r2SCAN+rVV10 gives the etch step (*Si)GeH2(OH) + H(g) → *Si• + GeH3(OH)(g) (H• breaking the last Ge-Si back bond, from the Ge side) on H-terminated Si(111) (one H per surface Si atom) (supercell cross-section 1.15 nm²) a change in the cell's outward dipole (at the transition state, from the surface before the step) of 0.28 e Å, a Hirshfeld charge of the reacting Si atom (at the transition state) of 0.01 e, a Hirshfeld charge of the reacting Ge atom (at the transition state) of 0.26 e, a Hirshfeld charge of the reacting H atom (at the transition state) of -0.02 e and a change in the cell's outward dipole (after the step, with any gaseous product gone, from the surface before the step) of 0.17 e Å. r2SCAN+rVV10 gives the reaction O-Si(SiCl3)Cl2* + N2H4 → O-Si(SiCl3)Cl(NHNH2)* + HCl (co-reactant's ligand exchange; following O-H* + Si2Cl6 → O-Si(SiCl3)Cl2* + HCl; the grafted Si is bonded to one O of the surface; SiCl3 = trichlorosilyl) on α-cristobalite SiO2(101) with 4.9 single silanols per nm² (1.63 nm² cell) a change in the cell's outward dipole (after the step, with any gaseous product gone, from the surface before the step) of 0.20 e Å.